Calculated properties

* (210) Zr$_{5}$Te$_{4}$ surface (I4/m): r²SCAN work function 3.51 eV
* (041) HfIrZn surface (Cmcm): r²SCAN work function 3.63 eV
* (11$\bar{2}$0) GdRu$_{3}$B$_{2}$ surface (P6/mmm): r²SCAN work function 3.91 eV
* (015) NbV$_{2}$B$_{4}$ surface (Immm): r²SCAN work function 4.56 eV
* (411) tetragonal pentamolybdenum trisilicide surface (I4/mcm): r²SCAN work function 4.35 eV
* (110) bct tin surface (I4/mmm): r²SCAN work function 4.02 eV; vs experiment: Sn (I41/amd): work function 4.43 eV (contact potential difference)
* Y5Au2Si2 (Cmce), (401) surface: r²SCAN work function 3.39 eV
* (111) Sc$_{5}$Ag$_{3}$ surface (P4/mmm): r²SCAN work function 3.31 eV
* (001) TaRu$_{2}$ surface (I4/mmm): r²SCAN work function 3.89 eV
* (11$\bar{2}$1) Li$_{2}$BaPb$_{3}$ surface (P6/mmm): r²SCAN work function 3.50 eV
* (001) Nb$_{3}$Te$_{2}$ surface (I4/mmm): r2SCAN+D4 work function 3.86 eV
* (10$\bar{1}$4) ZrTaC$_{2}$ surface (R$\bar{3}$m): r²SCAN work function 3.44 eV